Compound, Symmetry, Theory, Remark, Energy of mixing from PtHg4Cu3 and PtAg4Cu3 in the Pmmm structure [meV/atom]
PtAg2Hg2Cu3, Pmmm, AM05, doubtful: it includes the strain energy of another functional's geometry, -25.49